{"compound": "strontium manganese platinum oxide SrMn3Pt4O12", "space_group": "Im-3", "method": "PBE+U", "net spin moment [μB per atom]": 0.25}
{"compound": "Zn-Mn compound Zn3Mn", "space_group": "Pm-3m", "method": "LDA", "remark": "not the ground state", "net spin moment [μB per atom]": 0.43}
{"compound": "lanthanum yttrium iron oxide La3YFe4O12", "space_group": "Im-3m", "system": "in the La3YAl4O12 lattice", "method": "GGA-PBEsol", "net spin moment [μB per atom]": 0.53}
{"compound": "strontium barium ruthenium oxide SrBaRu2O6", "space_group": "Fm-3m", "system": "(001) in-plane biaxial strain of -4.5%, no out-of-plane cell relaxation", "method": "AM05", "remark": "doubtful", "net spin moment [μB per atom]": 0.00}
{"compound": "copper bromide CuBr2", "space_group": "P-3m1", "method": "vdW-DF", "net spin moment [μB per atom]": 0.33}
{"compound": "Fe-Ru compound FeRu", "space_group": "P4/nmm", "method": "AM05", "net spin moment [μB per atom]": 1.06}
{"compound": "thallium copper manganese nitride TlCuMnN2", "space_group": "P-4m2", "method": "BLYP", "net spin moment [μB per atom]": 0.54}
{"compound": "Sr2RuGeO6", "space_group": "I4/m", "system": "in the Sr2RuSnO6 lattice", "method": "r²SCAN", "net spin moment [μB per atom]": 0.20}